{"compound": "Sb_3 cluster on a 1T-PtSe2 monolayer", "system": "unreacted with the surface", "method": "PBEsol", "remark": "the same calculation in r2SCAN+rVV10 missed its lab check", "E(heaped or upright) − E(flat-lying) [eV]": 0.79}